* cubic V2SiO4 (Fd-3m): r²SCAN+U shear modulus of elasticity 109 GPa, modulus of elasticity 278 GPa
* monoclinic SiO2 (Cm), vanadium on the Si site: the study of a defect (r²SCAN, against HSE06's band edges) formation energy of the defect with the Fermi level at mid-gap, under growth conditions that favour it 1.23 eV
* YMnAl (Imma): r2SCAN cell volume per atom 20.1 Å³/atom
* hexagonal Gd6FeSb2 (21-30) (P-62m): r2SCAN surface energy σ 0.97 J m-2